At the DFT (PBEsol) level, Ca4AuCu (I422, tetragonal) shows a bulk elastic modulus of 35 GPa.

At the PET-OMAD-S (machine-learned potential) level, MgCd2HgSe4 (I-42m, tetragonal) shows a bulk elastic modulus of 49 GPa.